Calculated properties

ωB97M-V/SMD//B3LYP-D4 run on Ti-N scission by HF at an oxidized Ti nitride surface (aqueous, cluster model Ti(OH)₃-NHTi(OH)₃), extra explicit waters: 3, etchant: 1 M, path: new group binds to the metal first (remark: this method missed its lab check; includes the metal's uptake of water; the metal may hold too few waters; forms with a further bridge, which can be much lower, were left out) finished: electronic energy ΔE of the intact-bond intermediate with a new non-aqua ligand on the metal, measured from the isolated reactants = -147.8 kJ mol⁻¹